Calculated properties

At the HSE06+D3 level, OsHBr<sub>4</sub>Cl<sub>2</sub> (P-1, triclinic) shows a calculated electronic band gap of 1.5 eV. According to vdW-DF-cx, Ga-site Ge (Ge<sub>Ga</sub>) in gallium niobate (GaNbO<sub>4</sub>) (I-4, tetragonal) (on 1 of 4 sublattice sites) has a cell spin magnetic moment of 1 Bohr magnetons and a maximum spin magnetic moment on a single atom of 0.316 Bohr magnetons. According to r2SCAN, BaAu<sub>2</sub>SnS<sub>4</sub> (I222, orthorhombic) has an a of 6.556 Å, a b-axis length of 7.952 Å and a cell parameter along the c axis of 8.223 Å. According to DD-RSH-CAM, a neutral O vacancy (site 1 of 3) in Ba2Ta2O7 (C2/m) (33-atom cell) has a calculated maximum gap around the Fermi energy of 5.620 eV and a calculated energy gap between occupied and unoccupied states of 5.620 eV. At the vdW-DF3-opt1 level, the (001) MgSc<sub>3</sub>In surface (Cmcm, orthorhombic) (film thickness 9.3 Å) shows a vacuum work function of 3.7 eV. At the PET-MAD-S 1.6 (machine-learned potential) level, SnSiC<sub>4</sub>N<sub>8</sub> (P-43m, cubic) shows a formation enthalpy of 0.0 eV atom⁻¹. According to BEEF-vdW, a neutral H interstitial (H<sub>i</sub>) in Sn<sub>3</sub>PS<sub>4</sub>F<sub>3</sub> (R3, rhombohedral) (pure-element reservoirs, 33-atom supercell) (remark: doubtful: it includes the strain energy of another functional's geometry) has a formation enthalpy of 1.2 eV. According to HISS, the (11-20) BaCaS<sub>2</sub> surface (P6<sub>3</sub>/mmc, hexagonal) (film thickness 6.2 Å) has a calculated electronic band gap of 3.0 eV. At the PET-OMat-S (machine-learned potential) level, a neutral vacancy on the N sublattice (V<sub>N</sub>) (site 1 of 5) in Ga<sub>3</sub>Al<sub>3</sub>N<sub>5</sub>P (Pm, monoclinic) (pure-element reservoirs, 24-atom supercell) shows a formation enthalpy of 3.8 eV. According to PBEsol+DMFT, TiRh6Al5 (Cmmm) has a largest local d moment surviving at long times in the paramagnet of 0.092 Bohr magnetons, a largest instantaneous d-shell magnetic moment of 1.517 Bohr magnetons and a quasiparticle mass enhancement of 1.107. According to rVV10, a sheet of TlOCl (Pmmn) (1 layer) has an ionization potential (IP) of 7.7 eV. At the PBEsol level, a neutral vacancy on the Al sublattice (V<sub>Al</sub>) (site 3 of 3) in GaAl<sub>5</sub>PAs<sub>5</sub> (R3, rhombohedral) (pure-element reservoirs, 24-atom supercell) shows a formation enthalpy of 4.0 eV. At the MS1 level, the (110) facet of magnesium tin nitride (MgSnN<sub>2</sub>) (I-42d, tetragonal) (film thickness 8.5 Å) shows an E<sub>vac</sub> − E<sub>CBM</sub> of 4.2 eV. According to rVV10, S-site As (As<sub>S</sub>) (next to 2 Ag and 2 Pt) in Pt<sub>2</sub>AgS<sub>4</sub> (P2/m, monoclinic) (on 1 of 16 sublattice sites) (remark: doubtful: the moment doesn't fit the electron count, so bands are partly filled on this k-mesh) has a cell spin magnetic moment of 0.816 Bohr magnetons and a maximum spin magnetic moment on a single atom of 0.187 Bohr magnetons. At the HSE06 level, the (100) LuBiO<sub>3</sub> surface (Pnma, orthorhombic) (film thickness 12.2 Å) shows an ionization potential (IP) of 6.1 eV. At the GAM level, BaMg5Pt2 (Immm) (remark: doubtful: it includes the strain energy of another functional's geometry) shows a formation enthalpy of -0.2 eV atom⁻¹. At the PBEsol level, Hf<sub>4</sub>C<sub>2</sub>SbAs (P-6m2, hexagonal) shows a volume of 16 Å³ per atom. At the MACE-MPA-0 (machine-learned potential) level, MnFeCo<sub>3</sub>Ni<sub>2</sub>Pd (P-1, triclinic) shows a G<sub>VRH</sub> of 89.06 GPa, a Young's modulus E in the Hill approximation of 229.3 GPa, a largest normal-mode wavenumber at the simulation cell's Brillouin-zone center of 275.9 1/cm, a mixing energy relative to MnFeCo<sub>3</sub>Ni<sub>3</sub> and MnFeCo<sub>3</sub>Pd<sub>3</sub> in the C2/m structure of 27.09 meV atom⁻¹, a VRH Poisson's ratio of 0.287 and a longitudinal wave velocity of the polycrystalline aggregate of 5.806 km s⁻¹. At the v2-sregTM level, In-site As (As<sub>In</sub>) in indium monotelluride-II (x_As = 3.7%) (remark: doubtful) shows a N(E) within ~0.4 eV of E<sub>F</sub> of 0.460 states/eV per atom. At the LDA level, the (001) RhAsP surface (P2<sub>1</sub>/c, monoclinic) (film thickness 11.0 Å) shows a vacuum work function of 5.0 eV. At the HSE06+D3(BJ) level, a neutral vacancy on the H sublattice (V<sub>H</sub>) in AuTeH (P-1, triclinic) (calculated in a cell of 36 atoms) shows a N(E) within ~0.4 eV of E<sub>F</sub> of 0.136 states/eV per atom. At the r2SCAN level, LaC8 (P6/mmm) shows a N(E) within ~0.2 eV of E<sub>F</sub> of 0.187 states/eV per atom. According to PBEsol, the (001) surface of Ba5Sb4 (Cmce) (9.0 Å film) has an E<sub>vac</sub> − E<sub>CBM</sub> of 1.7 eV. At the HSE06 level, Te-site Sb (Sb<sub>Te</sub>) (next to 1 Ag and 2 In) in AgIn<sub>4</sub>AlTe<sub>8</sub> (P-42m, tetragonal) (on 1 of 16 sublattice sites) (remark: doubtful: it includes the strain energy of another functional's geometry) shows an energy of substitution of 1.3 eV.